Calculated properties

Y2AgGa (P4/mmm, #123) | DFT-PBEsol | ΔHf -0.50 eV per atom
2H-aluminum nitride, under uniaxial strain of -2% in the [0001] direction | DFT-PBEsol | softest optical mode frequency at q = 0 (negative if unstable) 241.1 1/cm